Compound & Space group & Theory & Magnetic moment [μ_B/atom] \\
\hline
MnGaSi & #43 & DFT-r2SCAN & 0.00 \\
PtOF$_{2}$ & #18 & r²SCAN+rVV10 & 0.00 \\
Ge$_{3}$MoO$_{9}$ & #1 & DFT-r2SCAN & 0.00 \\
TeO & #1 & r²SCAN+rVV10 & 0.00 \\